First-principles data

TaIrCo₄ in F4̄3m, +1.5% biaxial strain parallel to (001); r²SCAN (remark: doubtful); cell volume per atom 13 Å^3/atom
InAl₂Sb₃ in Imm2; LDA; lowest Γ-point phonon frequency excluding acoustic modes (imaginary reported as negative) 49.99 cm⁻¹
RuAu₃Al₄ in P4/mmm; HSE06; average DOS within approximately ±0.2 eV of the Fermi level 0.339 states/eV per atom; C11 219.5 GPa; C12 95.02 GPa; C13 159.8 GPa; C33 143.2 GPa; C44 47.05 GPa
C₁₂H₁₂Te₄ in C2/m, under an applied pressure of 4.5 GPa; HISS+SOC; calculated band gap 0.7 eV
InAsO₄ in C222₁; PBEsol (remark: doubtful: it relaxed to a cell whose proportions differ from the given one's by over 8%); directional harmonic mean hole mass ⟨1/m_h*⟩⁻¹ 4.686 m₀; VRH shear modulus G 9.02 GPa; Young's modulus (Voigt–Reuss–Hill average) 23.15 GPa; Poisson's ratio (Hill) 0.283; polycrystalline longitudinal elastic wave velocity v_l 2.506 km/s
Ca₂Pd₂TeSeO₁₂ in C2; HSE06; formation energy -1.3 eV per atom
AuInSe₂ in R3̄m; WC; average DOS within approximately ±0.2 eV of the Fermi level 0.122 states/eV per atom
ordered RbCuS₀.₅Te₀.₅ in Amm2, uniaxial [010] strain of -1.5%; HSE06; calculated band gap 2.5 eV